First-principles data

| Formula | Space group | Case | Method | Remark | Result |
|---|---|---|---|---|---|
| MgCuAl2 | Cmcm | (010) surface, 9.2 Å film | PBE+D4 | doubtful | DOS near E$_F$ (about ±0.2 eV) 0.407 states/eV per atom |
| (100) TaWMo surface | Fmm2, No. 42 | t$_{film}$ = 4.8 Å | GGA-PBEsol | - | DOS near E$_F$ (about ±0.2 eV) 1.408 states/eV per atom |
| NiCu$_5$ | C2/m, No. 12 | - | GGA-PBEsol | - | DOS near E$_F$ (about ±0.2 eV) 0.404 states/eV per atom |
| PdNiGe2 | Pmn21 | - | GGA-PBE | - | DOS near E$_F$ (about ±0.2 eV) 0.309 states/eV per atom |
| (0001) D019 Ti$_3$Sn surface | - | t$_{film}$ = 4.8 Å | AM05 | - | DOS near E$_F$ (about ±0.2 eV) 2.019 states/eV per atom |
| (10$\bar{1}$0) hexagonal close-packed osmium surface | - | t$_{film}$ = 11.8 Å | GGA-PBEsol | - | DOS near E$_F$ (about ±0.2 eV) 0.879 states/eV per atom |
| (11$\bar{2}$0) MnMoN$_2$ surface | P6$_3$/mmc, No. 194 | t$_{film}$ = 4.2 Å | GGA-PBE | - | DOS near E$_F$ (about ±0.2 eV) 0.698 states/eV per atom; DOS spin polarization near E$_F$ -14.71 %; max. atomic spin moment m$_s$ 2.129 μB |
| (001) Co$_2$Cu surface | P2/m, No. 10 | t$_{film}$ = 18.2 Å | rev-vdW-DF2 | - | DOS near E$_F$ (about ±0.2 eV) 1.120 states/eV per atom; DOS spin polarization near E$_F$ -70.88 %; max. atomic spin moment m$_s$ 1.683 μB |
| (110) PtPdNi$_2$ surface | Pmmm, No. 47 | t$_{film}$ = 8.7 Å | r²SCAN | - | DOS near E$_F$ (about ±0.2 eV) 0.876 states/eV per atom; DOS spin polarization near E$_F$ -59.88 %; max. atomic spin moment m$_s$ 1.086 μB |
| nickel (Ni) | - | (111)-oriented film, ~12 Å thick | GGA-PBE | - | DOS near E$_F$ (about ±0.2 eV) 1.788 states/eV per atom; DOS spin polarization near E$_F$ -80.82 %; max. atomic spin moment m$_s$ 0.696 μB |
| (110) HfTiNbN$_3$ surface | I4mm, No. 107 | t$_{film}$ = 8.7 Å | RPBE | - | DOS near E$_F$ (about ±0.2 eV) 0.395 states/eV per atom |
| titanium monosilicide (TiSi) | Cmmm, No. 65 | (010) facet, t$_{film}$ = 4.1 Å | GGA-PBE | - | DOS near E$_F$ (about ±0.2 eV) 0.553 states/eV per atom |